{"formula": "the reaction CH3CH(CH3)OH* → CH3CH(CH2)OH* + H* on Ru(0001) precovered with 2.5 acac per nm²", "case": "1.59 nm² cell, acac: acetylacetonate", "xc": "harmonic transition-state theory on optB88-vdW//rev-vdW-DF2", "remark": "the same calculation in rev-vdW-DF2 missed its lab check on clean surfaces' barriers; may be too fast, as any rise to the separated fragments isn't counted", "lg(k_fwd/s⁻¹) at 200 °C": 3.4, "lg(k_fwd/s⁻¹) at 300 °C": 5.0, "lg(k_fwd/s⁻¹) at 400 °C": 6.2}
{"formula": "bond cleavage in CH₃OH* to yield CH₂OH* and H* on Ir(211) with an acetylacetonate adlayer of 1.6 ligands nm⁻²", "case": "1.82 nm² cell, acac: acetylacetonate", "xc": "harmonic transition-state theory on optB88-vdW//rev-vdW-DF2", "remark": "the same calculation in rev-vdW-DF2 missed its lab check on clean surfaces' barriers; the layer has a lower arrangement that the search missed; the layer rearranges into a higher form than its reference, and a lower one may exist; the search may have missed a lower arrangement of the layer", "lg(k_fwd/s⁻¹) at 200 °C": 6.1, "lg(k_fwd/s⁻¹) at 300 °C": 7.1, "lg(k_fwd/s⁻¹) at 400 °C": 7.9, "log10 of the site-normalized backward rate constant in s⁻¹ at unit coverages, 300 °C": 2.4}
{"formula": "the reaction SiH2I* → SiH2* + I* on Si/Ti-terminated Ti5Si3(0001)", "xc": "harmonic transition-state theory on rev-vdW-DF2", "remark": "this method missed its lab check on barriers; the program warned about an electronic state; a lower path, on which other bonds change too, may exist; a much lower path may exist; no saddle was found on the path", "lg(k_fwd/s⁻¹) at 200 °C": 2.3, "lg(k_fwd/s⁻¹) at 300 °C": 4.3, "lg(k_fwd/s⁻¹) at 400 °C": 5.8, "log10 of the site-normalized backward rate constant in s⁻¹ at unit coverages, 300 °C": -4.7}
{"formula": "Si₂H₆* scission to SiH₃SiH₂* + H* on Si-terminated IrSi (011) (axis convention b < a < c) precovered by 7.6 Si nm⁻²", "case": "simulation cell of 1.57 nm² in the surface plane", "xc": "harmonic transition-state theory on rev-vdW-DF2", "remark": "this method missed its lab check on clean surfaces' barriers", "lg(k_fwd/s⁻¹) at 200 °C": 10.5, "lg(k_fwd/s⁻¹) at 300 °C": 10.7, "lg(k_fwd/s⁻¹) at 400 °C": 10.8, "log10 of the site-normalized backward rate constant in s⁻¹ at unit coverages, 300 °C": 2.8, "log10 of the reaction probability per incident gas molecule at 300 °C": -1.1}